Computed values

Sr<sub>2</sub>CuAu<sub>4</sub>Si<sub>3</sub> (#115) was studied in r2SCAN meta-GGA, where its bulk resistivity times mean free path along the axis where the product is largest equals 32.3 ×10⁻¹⁶ Ω m².

CmSiO4 (I41/amd) was studied in r2SCAN meta-GGA, where its Cm 6d PDOS at E<sub>F</sub> (states/eV/Cm atom) equals 0.051, its Cm 5f PDOS at E<sub>F</sub> (states/eV/Cm atom) equals 0.94, its Si 3p projected DOS at the Fermi level (states/eV per Si atom) equals 0.010 and its O 2p projected DOS at the Fermi level (states/eV per O atom) equals 0.34.

Within r2SCAN meta-GGA, Y<sub>2</sub>NiAu (#11) is found to have an average volume of yttrium atoms by Bader partitioning of 16.5 Å³, an average volume of nickel atoms by Bader partitioning of 24.1 Å³ and an average volume of gold atoms by Bader partitioning of 30.9 Å³.

Tl<sub>2</sub>PrBiS<sub>4</sub> (#10) was studied in r2SCAN+rVV10, where its m<sub>h</sub>* (6° from c*) equals 0.30 m_e, its hole effective mass along b equals 0.51 m_e and its m<sub>h</sub> at 6° to [100] equals 0.54 m_e.

Te<sub>3</sub>Se (#12) was studied in r2SCAN+rVV10, where its bulk resistivity times mean free path along the axis where the product is largest equals 14.6 ×10⁻¹⁶ Ω m².

Li<sub>4</sub>PdPuO<sub>6</sub> (#5) was studied in r2SCAN+U, where its number of electrons in occupied 2p states per O atom equals 4.9 and its centre of gravity of the occupied O 2p states with respect to the top of the valence band equals -3.17 eV.

BaLaCuTeSe<sub>2</sub> (#62) was studied in r2SCAN+rVV10 shifted to the HSE06 gap, where its index of refraction along a at a wavelength of 589 nm equals 3.28, its n<sub>b</sub>(589 nm) equals 3.18 and its refractive index for 589 nm light polarised parallel to the c-axis equals 3.22.

Within r2SCAN+rVV10, BaSrMgAsP (Cmc21) is found to have a volume per atom of 29 Å3/atom.

LaAu<sub>2</sub>As<sub>2</sub> (#63) was studied in r2SCAN meta-GGA, where its ε″ (interband, 3 eV) equals 14 and its ε″ (interband, 5 eV) equals 7.1.

Within HSE06 hybrid DFT, Cs<sub>3</sub>CuCd<sub>2</sub>F<sub>9</sub> (#12) is found to have a calculated band gap of 4.1 eV.

Within r2SCAN meta-GGA, Mo<sub>2</sub>Ni<sub>6</sub>Ir (#69) is found to have a volume-normalized absorption cross section of a small nanosphere in water (400–700 nm) of 8.9 μm²/μm³ and a volume-normalized absorption cross section of a small nanosphere in water (700–1350 nm) of 3.3 μm²/μm³.

Pu<sub>2</sub>O(AsO<sub>4</sub>)<sub>2</sub> (#20) was studied in r2SCAN+U, where its m(Pu) equals 3.42 Bohr magnetons.

MgPd<sub>2</sub>Au<sub>2</sub> (#12) was studied in r2SCAN meta-GGA, where its volume per atom equals 16 Å3/atom.

Na<sub>2</sub>RuO<sub>3</sub> (#15) was studied in r2SCAN meta-GGA, where its single-crystal elastic constant C44 equals 52.7 GPa, its single-crystal elastic constant C55 equals 55.3 GPa, its single-crystal elastic constant C66 equals 70.8 GPa, its single-crystal elastic constant C15 equals 13.5 GPa, its single-crystal elastic constant C25 equals -11.2 GPa and its single-crystal elastic constant C35 equals -0.3 GPa.

Rb<sub>2</sub>BaP<sub>4</sub>O<sub>12</sub> (#82) was studied in r2SCAN + spin-orbit coupling, where its spin splitting of the valence band equals 23 meV and its conduction-band spin splitting Δ<sub>c</sub> equals 0.00 meV.

CaNiSi<sub>2</sub>O<sub>6</sub> (#15) was studied in r2SCAN+U, where its single-crystal elastic constant C11 equals 223 GPa, its single-crystal elastic constant C12 equals 88.7 GPa, its single-crystal elastic constant C13 equals 71.6 GPa, its single-crystal elastic constant C22 equals 188 GPa, its single-crystal elastic constant C23 equals 72.3 GPa and its single-crystal elastic constant C33 equals 285 GPa.